Calculated properties

PBEsol ΔSCF on r2SCAN+rVV10 geometries gives a P atom (bonded to 3 H, and to Hf of the surface) of intact adsorbed PH3 on aminated monoclinic HfO2(001) slab with 3.8 NH2 and 3.8 OH per nm², both in bridge sites (areal coverage of 0.95 per square nanometer) (remark: not checked against measurements; the surface is metastable, as it has a lower form) an EB(P 2p3/2) − EB(P 2p3/2 of P bonded to 3 H in gas-phase PH3) of -1.04 eV.